DFT results

splitting of chemisorbed TiBr4 into adsorbed TiBr3 and a bromine adatom on Al-terminated Al3Ti(110) was studied in optB88-vdW//rev-vdW-DF2 (remark: the same calculation in rev-vdW-DF2 missed its lab check; no saddle was found on the path), where its energy of the proposed path's top relative to the gas-phase reactant equals -2.04 eV.
decomposition of adsorbed Al(CH3)2F to adsorbed Al(CH3)F and adsorbed CH3 on the W(110) surface was studied in r2SCAN+rVV10//rev-vdW-DF2 (remark: the same calculation in rev-vdW-DF2 missed its lab check; no saddle, as the path falls straight to the products; the top lies below the separated reactants or products), where its energy of the proposed path's top relative to the gas-phase reactant equals -2.41 eV.
MoOBr4* → MoOBr3* + Br* on Mo(111) was studied in RPBE//rev-vdW-DF2 (remark: no saddle, as the path falls straight to the products; a reactant or product has no intact minimum; further bonds break past the saddle), where its energy of the proposed path's top relative to the gas-phase reactant equals -5.38 eV.
the elementary step O2* → 2O* on Ru(0001) with an O precoverage of 5.9 × 10¹⁴ atoms/cm² (1.02 nm² cell) was studied in RPBE//rev-vdW-DF2 (remark: any barrier to entering the layer is left out; no saddle, as the path falls straight to the products), where its energy of the proposed path's top relative to the gas-phase reactant equals -1.07 eV.